Simulation summary

1. SiH2I2(ads) → SiHI2(ads) + H(ads) on TiSi2(111) (C54 phase, Si termination, F precoverage 15.4 nm⁻²), 1.36 nm² cell: harmonic transition-state theory on RPBE//rev-vdW-DF2 (remark: the layer has a lower arrangement that the search missed; the surface itself rearranges; counts from the reactant's rearranged layer; the top may be too high, as its layer is in a higher form than the reactant's; may include a further rebuilding of the surface) log₁₀ of the reaction probability per gas-surface collision at 300 °C, without blocking by the layer -17.5
2. dissociation of MoBr4* into MoBr3* and Br* on the Si-terminated (112) surface of tetragonal MoSi2 precovered with 6.5 Br atoms/nm², 1.24 nm² cell: harmonic transition-state theory on optB88-vdW//rev-vdW-DF2 (remark: the same calculation in rev-vdW-DF2 missed its lab check on clean surfaces' barriers; the layer has a lower arrangement that the search missed; the saddle has no imaginary mode on a rigid slab; the surface itself rearranges; the layer rearranges into a higher form than its reference, and a lower one may exist; getting through the layer probably has a higher barrier; may be too fast, as any rise to the separated fragments isn't counted) log₁₀ of the reaction probability per gas-surface collision at 300 °C, without blocking by the layer -17.3
3. reaction Si2H6* → 2 SiH3* on Si-terminated Mo3Si(110) precovered with 5.9 I per nm², 1.35 nm² cell: harmonic transition-state theory on r2SCAN+rVV10//rev-vdW-DF2 (remark: the same calculation in rev-vdW-DF2 missed its lab check on clean surfaces' barriers; the layer rearranges into a higher form than its reference, and a lower one may exist) log₁₀ of the reaction probability per gas-surface collision at 300 °C, without blocking by the layer -19.1
4. Co(CO)4* → Co(CO)3* + CO* on CoSi2(111) with Si termination and a CH3 precoverage of 5.4 per nm², 1.12 nm² cell: harmonic transition-state theory on r2SCAN+rVV10//rev-vdW-DF2 (remark: the same calculation in rev-vdW-DF2 missed its lab check on clean surfaces' barriers; the surface itself rearranges; any barrier to entering the layer is left out; only an estimate, as no saddle converged; may be too fast, as any rise to the separated fragments isn't counted) log₁₀ of the reaction probability per gas-surface collision at 300 °C, without blocking by the layer 0.0
5. bond cleavage in N2H4* to yield NH2NH* and H* on Rh(211) with an acetylacetonate adlayer of 1.7 ligands nm⁻², 1.78 nm² cell, acac: acetylacetonate: harmonic transition-state theory on rev-vdW-DF2 (remark: this method missed its lab check on clean surfaces' barriers; any barrier to entering the layer is left out) log₁₀ of the reaction probability per gas-surface collision at 300 °C, without blocking by the layer 0.0
6. reaction Ir(Me-amd)(CO)2* → Ir(Me-amd)(CO)* + CO* on Ir(111) precovered with 7.4 Si per nm², 1.61 nm² cell, Me-amd: N,N'-dimethylacetamidinate: harmonic transition-state theory on optB88-vdW//rev-vdW-DF2 (remark: the same calculation in rev-vdW-DF2 missed its lab check on clean surfaces' barriers; the barrier may be far too high, as the path may not begin at the reactant's lowest pose; may be too fast, as any rise to the separated fragments isn't counted) log10 of the reaction probability per gas-surface collision at 300 °C 0.0
7. CH3OH* → CH3O* + H* step on the (0001) facet of Ru precovered with 1.3 hfac per nm², 1.59 nm² cell, hfac: hexafluoroacetylacetonate: harmonic transition-state theory on optB88-vdW//rev-vdW-DF2 (remark: the same calculation in rev-vdW-DF2 missed its lab check on clean surfaces' barriers; the barrier may be too high, as the path starts above the reactants' lowest state; any barrier to entering the layer is left out) log₁₀ of the reaction probability per gas-surface collision at 300 °C, without blocking by the layer -1.3
8. reaction Ni(dmap)2* → Ni(dmap)* + dmap* on Al/Ni-terminated NiAl(110) precovered with 1.8 dmap per nm², 1.64 nm² cell, dmap: 1-dimethylamino-2-propoxide: harmonic transition-state theory on RPBE//rev-vdW-DF2 (remark: the layer rearranges into a higher form than its reference, and a lower one may exist; the search may have missed a lower arrangement of the layer; any barrier to entering the layer is left out; DFT didn't follow the whole path; may be too fast, as any rise to the separated fragments isn't counted) log₁₀ of the reaction probability per gas-surface collision at 300 °C, without blocking by the layer -26.7
9. H loss from AlH(CH3)2* to give Al(CH3)2* and H* on the Al-terminated (001) facet of θ-CuAl2 already covered by 9.6 Cl adatoms per nm², 1.46 nm² cell: harmonic transition-state theory on rev-vdW-DF2 (remark: this method missed its lab check on clean surfaces' barriers; the layer has a lower arrangement that the search missed; the surface itself rearranges; the layer rearranges into a higher form than its reference, and a lower one may exist; may include a further rebuilding of the surface; any barrier to entering the layer is left out) log₁₀ of the reaction probability per gas-surface collision at 300 °C, without blocking by the layer 0.0
10. reaction Si2Cl6* → 2 SiCl3* on Co/Si-terminated CoSi(100) precovered with 0.6 iPr-dad per nm², 1.56 nm² cell, iPr-dad: 1,4-diisopropyl-1,4-diazabutadiene: harmonic transition-state theory on RPBE//rev-vdW-DF2 (remark: the saddle is mainly another motion than the bond's breaking; may be too fast, as any rise to the separated fragments isn't counted; further bonds break past the saddle) log₁₀ of the reaction probability per gas-surface collision at 300 °C, without blocking by the layer -11.6
11. surface reaction Al(C2H5)3(a) → Al(C2H5)2(a) + C2H5(a) on Al-terminated Al3Ti(110) with Br preadsorbed at 7.1 atoms nm⁻², 1.4 nm² cell: harmonic transition-state theory on rev-vdW-DF2 (remark: this method missed its lab check on clean surfaces' barriers; the layer has a lower arrangement that the search missed; the surface itself rearranges; the search may have missed a lower arrangement of the layer; may include a further rebuilding of the surface; only an estimate, as no saddle converged; may be too fast, as any rise to the separated fragments isn't counted) log₁₀ of the reaction probability per gas-surface collision at 300 °C, without blocking by the layer -13.1
12. reaction Sc(acac)3* → Sc(CH3C(O)CHC(CH2)O)(acac)2* + H* on Al/Sc-terminated Al3Sc(111) precovered with 4.9 CH3 per nm², 2.03 nm² cell, acac: acetylacetonate: harmonic transition-state theory on r2SCAN+rVV10//rev-vdW-DF2 (remark: the same calculation in rev-vdW-DF2 missed its lab check on clean surfaces' barriers; any barrier to entering the layer is left out; may be too fast, as any rise to the separated fragments isn't counted) log₁₀ of the reaction probability per gas-surface collision at 300 °C, without blocking by the layer -4.8
13. reaction RuCl2(CO)3* → RuCl2(CO)2* + CO* on Ru/Si-terminated CsCl-type RuSi(110) precovered with 5.1 Cl per nm², 0.97 nm² cell: harmonic transition-state theory on rev-vdW-DF2 (remark: this method missed its lab check on clean surfaces' barriers; the saddle has no imaginary mode on a rigid slab; the layer rearranges into a higher form than its reference, and a lower one may exist; may be too fast, as any rise to the separated fragments isn't counted) log₁₀ of the reaction probability per gas-surface collision at 300 °C, without blocking by the layer 0.0
14. the reaction SiH2Cl2* → SiHCl2* + H* on Si-terminated MnP-type RhSi(011) (axes b < a < c) precovered with 10.1 F per nm², 1.58 nm² cell: harmonic transition-state theory on optB88-vdW//rev-vdW-DF2 (remark: the same calculation in rev-vdW-DF2 missed its lab check on clean surfaces' barriers; the layer has a lower arrangement that the search missed; the surface itself rearranges; counts from the reactant's rearranged layer; may include a further rebuilding of the surface; any barrier to entering the layer is left out) log₁₀ of the reaction probability per gas-surface collision at 300 °C, without blocking by the layer -1.1
15. reaction Mo(CH2CHCH2)Cp(CO)2* → Mo(cyclo[CCHCHCHCH])(CH2CHCH2)(CO)2* + H* on Mo(321) precovered with 10.8 O per nm², 1.67 nm² cell: harmonic transition-state theory on r2SCAN+rVV10//rev-vdW-DF2 (remark: the same calculation in rev-vdW-DF2 missed its lab check on clean surfaces' barriers; the barrier may be far too high, as the path may not begin at the reactant's lowest pose; any barrier to entering the layer is left out; may be too fast, as any rise to the separated fragments isn't counted) log₁₀ of the reaction probability per gas-surface collision at 300 °C, without blocking by the layer -5.0
16. the reaction HCl* → Cl* + H* on Si-terminated NbSi2(10-12) precovered with 13.7 O per nm², 1.53 nm² cell: harmonic transition-state theory on RPBE//rev-vdW-DF2 (remark: the layer has a lower arrangement that the search missed; the surface itself rearranges; counts from the reactant's rearranged layer; the top may be too high, as its layer is in a higher form than the reactant's; may include a further rebuilding of the surface; a lower path, on which other bonds change too, may exist; any barrier to entering the layer is left out; no saddle, as the path falls straight to the products) log₁₀ of the reaction probability per gas-surface collision at 300 °C, without blocking by the layer -4.3